We ran HSE06 on r2SCAN geometries on an O atom (bonded to 3 Ga; to 1 In and 3 Ga without the defect; 2.49 Å from the defect) at an O vacancy (charge +2; the missing O was bonded to 1 In and 2 Ga; nearest metals Ga at 2.0 Å, Ga at 2.3 Å, In at 2.5 Å, Ga at 2.9 Å and Ga at 3.1 Å) in amorphous In-Ga oxide (In:Ga = 1:2) (remark: such values missed their lab check; a learned potential made the glass) and found that its quadrupole coupling C_Q of ¹⁷O is 4.90 MHz. When Zn on La's site in hexagonal La2O3 (space group P-3m1) (charge +2, spin 3/2, about C3v symmetry, nucleus: La with 7 O at 2.35 to 2.80 Å, 2.77 Å from the atom with the most spin, mean of 6 alike) is calculated with r2SCAN on HSE06 geometries (remark: a lower, rearranged state exists; the ground state is unsure; the isotropic part lacks core polarization), the isotropic ¹³⁹La hyperfine coupling a is -5.62 MHz and the axial ¹³⁹La hyperfine coupling b (A∥ = a + 2b) is -0.55 MHz. We ran binary-encounter-Bethe (BEB) theory on G0W0 levels//ωB97X-D3(BJ) on gaseous Hmmp (name: 1-methoxy-2-methyl-2-propanol) (remark: not checked against measurements) and found that its total electron-impact ionization cross section at 12 eV is 0.290 Å², its total electron-impact ionization cross section at 15 eV is 1.65 Å², its total electron-impact ionization cross section at 20 eV is 5.34 Å², its total electron-impact ionization cross section at 30 eV is 11.2 Å², its total electron-impact ionization cross section at 50 eV is 16.4 Å² and its total electron-impact ionization cross section at 70 eV is 17.7 Å². We ran HSE06 (relaxed in HSE06) on interstitial F in amorphous InGaZnO4 (cooling rate of 3 × 10¹² K/s) (remark: a learned potential made the glass; not checked against measurements; a lower hop is often missed; one hop doesn't show how mobile it is) and found that its standard deviation over sites of the lowest single-hop barrier (charge -1, F moves to another place) is 0.40 eV. When a short-circuited Nb(110)/ZrO2(001)/Nb(110) capacitor with a polar Pca2_1 film (8 cation monolayers, bcc niobium epitaxially strained to the film, atomically sharp interfaces, single domain, P measured from cubic fluorite) is calculated with PBEsol with a finer k-mesh on r2SCAN+rVV10 geometries (remark: the same calculation in r2SCAN+rVV10 missed its lab check; includes any change in the interface's bonding), the change in the electron barrier on polarization switching (pointing away from the electrode minus toward it) is 0.17 eV. When one Re atom on suspended single-layer 1H-MoSe2 with a vacancy cluster of one Mo plus its six nearest-neighbour Se atoms (adatom at its adsorption site, supercell with 74 sheet atoms) is calculated with r2SCAN+rVV10, the highest filled level relative to the vacuum (on the atom's side) is -5.35 eV and the lowest empty level relative to the vacuum (on the atom's side) is -5.04 eV. We ran LAK on r2SCAN geometries on an O atom (bonded to 1 In and 2 Ga at 1.84 to 2.20 Å) in amorphous In-Ga-Zn oxide (In:Ga:Zn = 2:3:1) (defect-free, quenched sample 7) (remark: such values missed their lab check; a learned potential made the glass) and found that its quadrupole coupling C_Q of ¹⁷O is 4.28 MHz. We ran transition-state theory on rev-vdW-DF2//r2SCAN+rVV10 on the reaction C3H8(g) → CH(CH3)2* + H* (dissociative adsorption; CH(CH3)2 goes to the Al atom and H to the N atom) at two bonded surface atoms (bare Al and bare N) on bare AlN(10-10) surface (1.23 nm² simulation cell) (remark: r2SCAN+rVV10 missed its lab check on barriers) and found that its log10 of the rate of crossing the barrier in s⁻¹ (from the gas at 1 Torr, per free site, 1100 °C) is 0.8, its log10 of the rate of crossing the barrier in s⁻¹ (from the gas at 1 Torr, per free site, 1350 °C) is 1.1, its log10 of the rate of crossing the barrier in s⁻¹ (from the gas at 1 Torr, per free site, 1600 °C) is 1.3, its log10 of the rate constant of crossing the barrier in s⁻¹ (from the adsorbed state, 1100 °C) is 9.9 and its log10 of the rate constant of crossing the barrier in s⁻¹ (from the adsorbed state, 1350 °C) is 10.4. We ran ωB97X-D3(BJ) on the transition state for the gas-phase ligand-exchange reaction Ga(C2H5)3 + GeH4 → GaH(C2H5)2 + GeH3CH2CH3 (singlet pathway) and found that its Ga-C distance (breaking bond) is 2.21 Å, its Ga-C Mayer bond order (breaking bond) is 0.51, its Ge-H distance (breaking bond) is 1.85 Å, its Ge-H Mayer bond order (breaking bond) is 0.34, its Ga-H distance (forming bond) is 1.66 Å and its Ga-H Mayer bond order (forming bond) is 0.54. When a single W adatom on Cu(100) with Ta in a quarter of its top layer is calculated with r2SCAN+rVV10 (remark: this method missed its lab check on metal adatoms; a lower site may have been missed; the adatom is metastable, as it's lower once it enters or rearranges the surface; the adatom is partly embedded, or the surface buckles under it; the added element's arrangement is assumed), the adsorption energy from the free atom (negative if bound) is -5.975 eV. We ran DFT-HSE06 on Ti in an interstitial position in tetragonal Al2SbAs (space group P-4m2) (ordered phase of the alloy) (remark: a lower state may be missing; this method missed its lab check on levels) and found that its emission width at 300 K (electron capture at charge +2) is 0.20 eV. We ran DFT-PBEsol on the band of the Si-O stretch of OH bonded to Si (mixed with the motion of the slab's own bonds; one mode per cell) at the reacting site before the step O-MoCl4* + H2S → O-MoCl3(SH)* + HCl (earlier: MoCl5 binds at O-H and loses Cl as HCl) on SiO2(101) (α-cristobalite, 4.9 single silanols/nm²) (slab model with a cell area of 1.6 nm²) and found that its mean length of the stretching bonds is 1.640 Å. When rutile TiO2 with 2 Al_Ti and 1 V_O per 8-f.u. cell (energetically preferred among sampled configurations, (110) thin film coherent with RuO2, Cm structure, axes a ≤ b of the rutile parent cell) is calculated with DFT-PBEsol (remark: not checked against measurements; the film keeps a shear from its dopants' order), the lattice constant a is 4.471 Å, the lattice constant b is 4.471 Å and the lattice constant c is 3.094 Å. We ran r2SCAN molecular dynamics on the recoil ejection of AlF from the surface of fluorinated α-Al2O3(0001), with 15.3 bridging F per nm², then modified (O replaced by 2 F: 2.2 per nm²) (one trajectory at 0 K in a 1.37 nm² cell, AlF recoiling as a unit along the outward normal with 13.36 eV, with 4 Al-F bonds to the surface and Al 1.34 Å under the highest atom, departing fragment: kicked atoms with clinging ligands, less any broken away) and found that its kinetic energy of the departing fragment along the normal (at 77.43 fs) is 1.82 eV, its kinetic energy of the departing fragment along the normal (at 97.37 fs) is 1.33 eV and its kinetic energy of the departing fragment along the normal (at 118.1 fs) is 1.16 eV. When polar orthorhombic (Pca21) Hf0.5Zr0.5O2 with Sr on 3.12% of the cation sites and compensating vacancies on 1.56% of the O sites ((111) film at +2% biaxial strain, one quasi-random Zr16Hf15SrO63 cell, uniform polarization reversal with oxygen crossing the cation planes, through Pbcm) is calculated with HSE06 on r2SCAN+rVV10 geometries (remark: not checked against measurements), the switching barrier is 179.3 meV per formula unit. When F on O's site next to a vacancy of O in ZrSiO4 (space group I41/amd) (charge 0, spin 1/2, about Cs symmetry, nucleus: Zr with 7 O at 2.08 to 2.29 Å and 1 F at 2.09 Å, 4.37 Å from the atom with the most spin) is calculated with DD-PBE0 on HSE06 geometries (remark: hardly checked against measurements for such a metal; this charge is never the stable one; the orbital term is left out, and may be large; the isotropic part lacks core polarization), the axial ⁹¹Zr hyperfine coupling b (A∥ = a + 2b) is -1.16 MHz.